DFT results

crystal  system  theory  remark  min. E_seg, E(most stable segregation site) − E(most stable site in bulk W) [eV]
Ru at the Σ3 (111)[11̄0] STGB in bcc W  number of solute atoms per unit GB area = 1.44 nm⁻²  DFT (r2SCAN)  this method missed its lab check  -1.54